Simulation summary

## Bi2 Ni3 Sn2 (space group Cm, #8)
PET-OMat-S (machine-learned potential) results
incompressibility: 85 GPa

## Ba1 In1 Si2 Ti1 (space group Cmmm, #65)
PBE results
N(E) within ~0.2 eV of E_F: 0.508 states/eV per atom

## Co1 O1 Pd1 S1 (space group R3m, #160), -2.4% uniaxial strain along [0001]
AM05 results
volume per atom: 12.6 Å3/atom

## LiPdSn2 (space group Fm-3m)
WC results
N(E) within ~0.2 eV of E_F: 0.462 states/eV per atom
average Fermi velocity: 7.935 10⁵ m/s
Voigt–Reuss–Hill shear modulus: 13.74 GPa
aggregate Young's modulus Y (VRH): 38.95 GPa
stiffness matrix element C11: 90.35 GPa
stiffness matrix element C12: 73.62 GPa